H-covered Si(001)-2×1 with rebonded SB steps, reaction BCl3(g) + H* → BCl2* + HCl(g) (exchange with a surface group; the two bonds swap partners) at a surface Si atom that is rebonded to a step, 4.73 nm² cell by transition-state theory on r²SCAN+rVV10 (remark: not checked against measurements) → log10 of the reaction rate per free site in s⁻¹ from the gas at 1 Torr and 400 °C -6.2, log10 of the reaction rate per free site in s⁻¹ from the gas at 1 Torr and 600 °C -4.2, log10 of the reaction rate per free site in s⁻¹ from the gas at 1 Torr and 800 °C -2.9, log10 of the reaction rate per free site in s⁻¹ from the gas at 1 Torr and 1000 °C -1.9, log10(k/s⁻¹) from the adsorbed state at 400 °C 2.4, log10(k/s⁻¹) from the adsorbed state at 600 °C 4.7
initially clean amorphous Al₂O₃ after adsorption of 7.2 HF/nm², 1.11 nm² surface cell by r²SCAN+rVV10 (remark: a rebuilt layer, which a real surface needn't reach; one patch of a glass that a learned potential made) → valence band edge of the top half of the slab, referenced to the vacuum level -7.92 eV, local LUMO energy in the slab's upper half (vacuum level as zero) -3.25 eV
isolated system of one neutral phosphorus atom and one neutral zinc atom, different orbitals for different spins, lowest state found by scalar-relativistic LDA (remark: unlike r2SCAN's) → twice the total spin projection (2S_z) at 2.2 Å 1
H-covered Si(001)-2×1, with one As atom in the nearest like top site that isn't bonded to the site, reaction H* + H* → H2(g) (recombinative desorption) at neighbouring atoms of two dimers in one row (Si-H and Si-H), As left uncapped by H, simulation cell 2.36 nm² in area by transition-state theory on r²SCAN+rVV10 (remark: this method missed its lab check on barriers) → common logarithm of the reaction rate constant over the barrier (s⁻¹) at T = 400 °C -3.2, common logarithm of the reaction rate constant over the barrier (s⁻¹) at T = 600 °C 0.8, common logarithm of the reaction rate constant over the barrier (s⁻¹) at T = 800 °C 3.3, common logarithm of the reaction rate constant over the barrier (s⁻¹) at T = 1000 °C 5.0
the reaction AlH2(CH3)* → AlH2* + CH3* on Al/Sc-terminated Al3Sc(111) by RPBE//rev-vdW-DF2 → activation energy from the adsorbed reactant 0.96 eV, transition-state energy referenced to the vapour-phase reactant -0.46 eV
hydroxylated m-ZrO₂(001) (7.5 bridging OH nm⁻²), reaction O-H* + O-HfCl3* → (O)2HfCl2* + HCl (later ligand exchange; following O-H* + HfCl4 → O-HfCl3* + HCl; the grafted Hf is bonded to two O and one OH of the surface), 1.07 nm² surface cell by HSE06-D3(BJ)//r²SCAN+rVV10 (remark: not checked against measurements) → reaction energy with products at infinite separation 2.34 eV, reaction energy to separated products at the most favourable site found 1.56 eV, pre-desorption reaction energy (to adsorbed products) 1.86 eV, energy needed to release the adsorbed product into the gas phase 0.48 eV
gaseous TeOF⁻, singlet, anion of: fluorooxotellurium by ωB97M-V//ωB97X-D3(BJ) → singlet-to-triplet electronic energy change 0.49 eV
amorphous SiBCN with 8% H (modelled as Si28B24N54C8H10), reaction Si-N + HF → Si-F + H-N of one molecule with one Si-N bond, at one 1.8 Å bond picked for a low transition state, with the attacked Si bonded to 3 N and 1 C, and the leaving N to 3 Si at angles of 100° and 107° to the bond, in the product by r²SCAN+rVV10 (remark: the glass is a bond-switching model; the attacked bond doesn't fully break) → interatomic distance from the attacked Si center to the leaving-group N 2.00 Å, r(Si_attacked–F_molecule) 1.70 Å, distance of the transferred hydrogen atom from the molecule's fluorine atom 2.06 Å, distance between the leaving-group nitrogen and the transferring hydrogen 1.02 Å
bare Mo(110), reaction [C5H7O2]* + Mo(NMe2)4 → NMe2* + [C5H7O2]Mo(NMe2)3* (Mo(NMe2)4 = tetrakis(dimethylamido)molybdenum) at a full inhibitor layer of acetylacetone (enol) (bound by Hacac → C5H7O2* + ½ H2; 3.3 per nm²), less one molecule per cell,, 1.54 nm² cell, gas at 10 Pa by transition-state theory on r²SCAN+rVV10 (remark: not checked against measurements; an unconfirmed saddle; the product can fall back, so it assumes a further step that takes 1 s; the reference layer relaxed to a lower form; with estimated vibrations) → log₁₀ of the net reaction rate per surface site (s⁻¹) at 150 °C, side reactions ignored -34.5, log₁₀ of the net reaction rate per surface site (s⁻¹) at 250 °C, side reactions ignored -31.2, log₁₀ of the net reaction rate per surface site (s⁻¹) at 350 °C, side reactions ignored -29.0
splitting of the Ge-Ge bond by HF under aqueous conditions in the GeH(GeH₃)F-GeH₃ cluster representing germanium, 3 extra explicit H2O, [etchant] = 1 M, associative pathway by r²SCAN-D4/SMD//B3LYP-D4 (remark: this method missed its lab check; the change with temperature is unreliable; ωB97M-V's barriers for Ge and SiGe are far above those from measured etch rates) → log10 of the Eyring rate constant per bond (s⁻¹) at 80 °C and 1 M etchant -9.1
bare W(110), reaction MoOF4 → MoF4* + O* at a full inhibitor layer of (dimethylamino)trimethylsilane (bound by SiMe3(NMe2) → SiC5H14N* + ½ H2; 2.0 per nm²), less one molecule per cell,, 1.48 nm² cell, gas at 10 Pa by transition-state theory on rev-vdW-DF2//r²SCAN+rVV10 (remark: not checked against measurements; from a constrained structure, not a true saddle; its electronic state is in doubt; with estimated vibrations) → log₁₀ of the net reaction rate per surface site (s⁻¹) at 250 °C, side reactions ignored 4.2, log₁₀ of the net reaction rate per surface site (s⁻¹) at 400 °C, side reactions ignored 4.1, log₁₀ of the net reaction rate per surface site (s⁻¹) at 550 °C, side reactions ignored 3.9
amorphous InGaZnO4 (cooled at 3 K/ps), O atom (bonded to 3 In; 3.56 Å from the defect) at interstitial H (charge -1; as a hydroxyl; nearest metals In at 2.3 Å, Ga at 2.5 Å, In at 2.5 Å, Ga at 2.8 Å and Zn at 3.0 Å) by r²SCAN (remark: not checked against measurements; a learned potential made the glass; metals trap two of the electrons, and in HSE06 such forms are almost never as stable as charge +1; without the cell's charged background, about 0.2 eV higher per unit of positive charge; with the core hole its sign may differ) → initial-state ΔBE(O 1s) vs. the O mean in the defect-free film -0.54 eV, ΔEB(O 1s, initial state) with respect to the same site in the defect-free cell 0.02 eV
gas-phase reaction As(SiH3)3 → As(SiH3)2 + SiH3 by r²SCAN-D4//PBE0-D3(BJ) → bond dissociation enthalpy (BDE) at 298 K 266.0 kJ mol⁻¹
Bi_2 on graphene, energetically best arrangement flat on the substrate by r²SCAN+rVV10 → minimum Bi–Bi distance within the cluster 2.66 Å, distance to the nearest surface C atom 3.75 Å, Bader charge transfer from the cluster to the support (positive when the cluster loses electrons) 0.04 e, Σm_Hirshfeld over the cluster atoms (spin only) 0.0 μ_B, cluster adhesion energy referenced to the unrelaxed gas-phase cluster in its supported shape (positive means bound) 0.35 eV
the gas-phase dissociative ionization e⁻ + SbF4 → SbF3 + F⁺ + 2 e⁻ by r²SCAN-D4//ωB97X-D3(BJ) (remark: not checked against measurements) → 0 K thermochemical threshold energy 19.41 eV
m-HfO₂ (space group P21/c) with substitutional Sc at 6.25% of cation sites and F at 3.12% of anion sites, unstressed, disorder represented by a single Hf₃₀Sc₂O₆₂F₂ quasirandom cell by r²SCAN+rVV10 → average clamped static dielectric constant 16.9, lowest principal static κ at fixed strain 14.1, intermediate principal value of the clamped static dielectric tensor 17.7, largest eigenvalue of the static dielectric tensor at fixed strain 19.0
single La impurity in phosphosilicate glass at 1 P : 8 Si, in charge state +3, EF = (E_VBM + E_CBM)/2, averaged over the most favourable site per cell by DD-PBE0 on r²SCAN geometries (remark: not checked against measurements; the glass is a bond-switching model) → solution energy with a gas-phase La atom as reference -6.95 eV
freestanding (100)-oriented HfO₂ thin film 6 cation layers thick, cut from the ferroelectric orthorhombic Pca2_1 phase, polar along c, each face carrying 4 H₂O per 25 Å² surface cell by HSE06 on r²SCAN+rVV10 geometries (remark: not checked against measurements; some molecules are loosely bound and turn easily; sensitive to the arrangement of H) → absolute vacuum-level difference between the two surfaces 0.01 eV, shift in bulk-based ionization potential from the bare-slab value (averaged over both surfaces) -2.40 eV
Ir3Si (space group I4/mcm) by r²SCAN + Boltzmann transport with electron-phonon scattering (remark: this method missed its lab check) → ρph along the a axis at 295 K 84.2 micro-ohm cm, c-axis phonon-limited resistivity at 295 K 62.8 micro-ohm cm, resistivity due to phonon scattering at T = 295 K (1/σ_avg, with σ averaged over directions) 75.6 micro-ohm cm, carrier mean free path of the electrons at 295 K, as the ρλ product over the electron-phonon resistivity 2.48 nm
GeS₂ (amorphous), reaction Ge-S + HF → Ge-F + H-S of one molecule with one Ge-S bond, before the reactant molecule is introduced, at a 2.27 Å bond chosen as representative, target Ge bound to 4 S, leaving-group S shared by 2 Ge with a bridging angle of 82° by r²SCAN+rVV10 (remark: a learned potential made the glass) → q_Bader(attacked Ge) 1.38 e, net Bader charge on the departing S -0.74 e
SiO₂(101) (α-cristobalite, 4.9 single silanols/nm²), band of the C-H stretch of CH bonded to two C and Hf (5 modes per cell) at the reacting site before the step O-Hf(C5H5)(NMe2)2* → O-HfH(C5H5)(NMe2)* + MeN=CH2 (earlier: HfCp(NMe2)3 binds at O-H and loses NMe2 as HNMe2), cell area 1.6 nm² by rev-vdW-DF2 (remark: such values missed their lab check in r2SCAN+rVV10) → intensity-weighted band center in the harmonic approximation 3145 cm⁻¹
interstitial H in amorphous In-Ga-Zn-O with an In:Ga:Zn atomic ratio of 5:1:6, Fermi level at the conduction band edge, relative to ½H₂ by HSE06 (remark: a learned potential made the glass; not checked against measurements) → standard deviation over samples of the formation energy at the most stable site, charge +1 0.15 eV, sample-to-sample spread (1σ) in the formation energy at the most stable site for charge -1, taking only the hydride form for charge -1 0.19 eV
gaseous Pb(OH), name: hydroxolead by ωB97M-V without VV10//ωB97X-D3(BJ) (remark: not checked against measurements) → isotropic static electronic polarizability 8.42 Å³
isolated Co adatom at the B-type step (triangular microfacet) on Pt(111) by transition-state theory on RPBE with PBEsol's prefactor (remark: the same calculation in r2SCAN+rVV10 missed its lab check on barriers) → terrace site-to-site jump frequency per path at 25 °C 1e+09 s⁻¹, terrace site-to-site jump frequency per path at 100 °C 5.2e+09 s⁻¹, terrace site-to-site jump frequency per path at 250 °C 3.3e+10 s⁻¹, terrace site-to-site jump frequency per path at 400 °C 9.1e+10 s⁻¹
hexafluoroacetylacetone (enol) adsorbed on hydroxylated bixbyite Y2O3(111), with 3.1 bridging OH per nm², coverage 0.52 per nm², reacted: split into C5HO2F6 (on Y) and H (on O), 1 O-H bond opened by HSE06-D3//r²SCAN+rVV10 (remark: not checked against measurements; other products may be lower) → energy change on reactive adsorption of the gas-phase molecule (negative if exothermic) -3.10 eV
amorphous 1:3:2 indium-gallium-zinc oxide, Ga atom (bonded to 4 O at 1.80 to 1.89 Å) (the 2nd highest in coupling of 4 such), quenched structure 4, no defects by r²SCAN with semicore states (remark: such values missed their lab check; a learned potential made the glass) → ⁷¹Ga quadrupolar coupling constant C_Q -15.1 MHz
periodic (110) heterostructure of alternating B1-phase MgO and BeO layers, cation planes per layer: 2 and 2, stress: zero, space group: P1, axes: pseudocubic with a ≤ b by PBEsol on r²SCAN+rVV10 geometries (remark: not checked against measurements; the rock-salt cell is probably only metastable) → mean Mg Born charge Z* parallel to a 2.01 e, bb component of the Born effective charge tensor averaged over Mg sites 2.01 e, mean magnesium Born dynamical charge along c 2.04 e, mean Be Born charge Z* parallel to a 1.82 e, bb component of the Born effective charge tensor averaged over Be sites 1.80 e, mean beryllium Born dynamical charge along c 1.67 e
tetragonal LaCu₂Ge₂ (space group I4/mmm) by r²SCAN → unit-cell edge length a 4.219 Å, c-axis length 10.158 Å [lab value: a = 4.265, c = 10.17 Å (CeAl2Ga2 type)]
electron-induced heterolytic cleavage BH(OH₂) → B(OH₂)⁺ + H⁻ in the gas phase by PBE0-D3(BJ)//ωB97X-D3(BJ) (remark: not checked against measurements; a structure keeps a stray imaginary mode; the neutral has a lower form) → 0 K thermochemical threshold energy 9.30 eV
CF₃COOH on clean NiAl(110), intact molecule, surface coverage 1.08 nm^-2 by rev-vdW-DF2 → shortest O-Al bond length between adsorbate and surface 1.82 Å
amorphous W₄₅B₃₀N₂₅ (a-W₄₅B₃₀N₂₅), quenched from the melt, no thermal motion by r²SCAN + Kubo-Greenwood on PBEsol geometries (remark: this method missed its lab check on glasses; some light atoms bonded to each other; a learned potential made the glass) → residual electrical resistivity 244 micro-ohm cm
rutile TiO2 with 1 Ge for Ti in 8 formula units, stress-free, space group C2/m, the ideal rutile cell's axes a ≤ b by PBEsol on r²SCAN+rVV10 geometries (remark: not checked against measurements) → mean O Born charge Z* parallel to a -2.95 e, bb component of the Born effective charge tensor averaged over O sites -2.95 e, mean oxygen Born dynamical charge along c -3.56 e